protolytic elimination of HF from TiF4 + HBr to form TiBrF3 in the gas phase / ωB97X-D3(BJ) / entropy change of the reaction at 298 K and 1 bar 8.9 J/(mol K) / zero-point energy correction to the reaction enthalpy 5.1 kJ mol⁻¹
In2O3 in non-crystalline form, reaction In-O + HCl → In-Cl + H-O of one molecule with one In-O bond, reaction product at a typical 2.24 Å bond, attacked In 6-fold coordinated by O, leaving O bound to 4 In at 90°, 110° and 167° to the bond / r2SCAN+rVV10 (remark: a learned potential made the glass; other bonds change too; the molecule falls apart with no barrier) / QTAIM charge of the attacked In center 1.87 e / leaving O Bader charge -1.30 e / Bader charge of the chlorine from the molecule -0.65 e / partial charge (Bader) on the transferred H 0.59 e
rutile SnO2 [P42/mnm], Cu on Sn's site, net spin 2 μB at charge -1 and 1 μB at charge -2 / r2SCAN (remark: one charge would lose its carrier to a band; such energies were too low in their lab check) / vertical absorption energy for exciting an electron from the defect at charge -2 to the conduction band 0.34 eV / vertical emission energy for radiative capture of a hole by the defect in charge state -2 1.44 eV
cubic gallium nitride GaN [F-43m], tensile loading in the [100] direction, uniaxial stress state / r2SCAN / σ_true at 30% tensile strain 66.8 GPa / σ_true at 32.5% tensile strain 70.2 GPa
amorphous indium-gallium oxide (1:2 In:Ga), Ga atom (with a share of the trapped electrons; neighbours O at 1.89, 1.95 and 2.01 Å; nearest metal In at 2.78 Å; 1.53 Å from the defect) at an O vacancy (charge 0; the missing O was bonded to 3 Ga; nearest metals Ga at 1.5 Å, In at 2.2 Å, Ga at 2.8 Å, Ga at 2.9 Å and Ga at 3.4 Å) / r2SCAN (remark: such values missed their lab check; a learned potential made the glass) / ⁷¹Ga quadrupole coupling constant (C_Q) 23.7 MHz / EFG tensor asymmetry 0.55
InGaZnO4 (amorphous, low density, 4.75 g/cm³), O vacancy holding one H (charge -1; with two electrons trapped on metals) / r2SCAN (remark: not checked against measurements; a learned potential made the glass; with the core hole its sign may differ; most sites may ionize in a larger cell; some sites aren't minima in HSE06; some sites include a lasting rearrangement of the glass; most sites are probably less stable than at charge +1) / 1σ of ΔEB(O 1s, initial state) over 26 sites, each averaged over O within 4 Å of the defect, referenced to those atoms without the defect 0.13 eV
gaseous SbMe3, name: trimethylantimony / binary-encounter-Bethe (BEB) theory on G0W0 levels//ωB97X-D3(BJ) (remark: not checked against measurements) / ⟨σ_ion v⟩ for Maxwellian electrons at kT_e = 2 eV 6.6e-16 m³/s / ⟨σ_ion v⟩ for Maxwellian electrons at kT_e = 3 eV 4.4e-15 m³/s / ⟨σ_ion v⟩ for Maxwellian electrons at kT_e = 5 eV 2.5e-14 m³/s / ⟨σ_ion v⟩ for Maxwellian electrons at kT_e = 10 eV 1.2e-13 m³/s
ferroelectric orthorhombic HfO2, complex of substitutional Si on the Hf site and substitutional Al on the Hf site, charge 0, spin 1/2, about C1 symmetry, nucleus: O with 1 Si at 1.67 Å and 2 Hf at 2.22 to 2.33 Å, 2.67 Å from the atom with the most spin / DD-PBE0 on HSE06 geometries (remark: a lower, rearranged state exists; the electron may be partly the host's own; the sign means little, as η is near 1) / ¹⁷O nuclear quadrupole coupling e²Qq/h 4.44 MHz
inward hopping of N at the Rh (100) facet, most weakly bound N adatom at a coverage of 5.2 atoms/nm² (3 per cell), the rest remaining adsorbed, from its most stable surface site to its most stable subsurface site within 2.15 Å of the surface / r2SCAN+rVV10 on rescaled rev-vdW-DF2 geometries (remark: not checked against measurements) / energy barrier for the entire pathway, neglecting zero-point vibrational energy 1.49 eV
bulk CuBr crystal [F-43m], etch reaction CuBr(s) + 2 pyridine(g) → CuBr(py)2(g) (py = pyridine) / rev-vdW-DF2//r2SCAN+rVV10 (remark: only r2SCAN+rVV10 has a lab check's verdict) / energy of the overall reaction per atom removed -0.20 eV
otherwise H-covered diamond(110), reaction PH3(g) → PH2* + H* (dissociative adsorption) at two bonded surface atoms (bare C and bare C), 1.07 nm² cell / rev-vdW-DF2//r2SCAN+rVV10 (remark: not checked against measurements) / E_ads of the unreacted molecule (negative = bound) -0.25 eV / E_rxn (product vs. separated reactants) -2.27 eV
CaF2 [Fm-3m], As on F's site / r2SCAN / displacement of As from the lattice site in charge state +4 2.12 angstrom